Crystal	Symmetry	System	Theory	Mean outward displacement of first-shell atoms from the defect site [Å]	Maximum displacement of a host atom from its unrelaxed position [Å]
trigonal BaI2 (barium iodide)	P31m	neutral I vacancy (V_I) (4-fold site), calculated in a cell of 27 atoms	PBE	-0.174	0.295
rhombohedral WNbS4	R3m	neutral S-on-W antisite (S_W), calculated in a cell of 24 atoms	PBE+D3(BJ)	0.057	0.129
tetragonal MnLa2Sb4	P-4m2	neutral Sb vacancy (V_Sb) (site 2 of 3), calculated in a cell of 28 atoms	r2SCAN	-0.016	0.059
rhombohedral MnO (manganese(II) oxide)	R-3m	neutral Mn vacancy (V_Mn), calculated in a cell of 28 atoms	PBEsol	0.248	0.267
tetragonal Zn4KAs3	P4/mmm	neutral K vacancy (V_K), calculated in a cell of 32 atoms	r2SCAN	-0.013	0.093
rhombohedral ordered Ge1.5Si1.5N4	R-3m	neutral Si-on-Ge antisite (Si_Ge) (4-fold site), calculated in a cell of 28 atoms	PBE	-0.073	0.085
alpha-quartz germania	P3_221	neutral Ge vacancy (V_Ge), calculated in a cell of 27 atoms	PBEsol	-0.225	0.647
rhombohedral GeS (germanium monosulfide)	R3m	neutral Ge vacancy (V_Ge), calculated in a cell of 32 atoms	PBEsol	0.029	0.106
HfSiO4	Cmmm	neutral O vacancy (next to 2 Si), 24-atom cell	PBEsol	0.302	0.351
monoclinic ordered In0.4Ga0.6N	Cm	neutral N vacancy (V_N) (site 3 of 5), calculated in a cell of 30 atoms	r2SCAN	-0.102	0.167
tetragonal ordered W0.5Mo0.5O3	P4mm	neutral Mo vacancy (V_Mo), calculated in a cell of 32 atoms	PBEsol	-0.150	0.880
HfMoCN	P3	neutral Mo-on-Hf antisite (3-fold site), 36-atom cell	PBEsol	-0.102	0.106
epsilon-InSe	P-6m2	neutral In vacancy (site 2 of 2), 32-atom cell	PBE+D3(BJ)	-0.746	1.350
monoclinic Sn3MgO4	P2_1/m	neutral Sn vacancy (V_Sn) (site 3 of 3), calculated in a cell of 32 atoms	PBE+D3(BJ)	0.240	0.314
Sb2SSeTe	R3m	neutral Te-on-S antisite, 35-atom cell	PBE+D3(BJ)	0.097	0.109
rhombohedral ordered Mg0.2Zn0.8O	R-3m	neutral Mg vacancy (V_Mg), calculated in a cell of 40 atoms	r2SCAN	0.148	0.151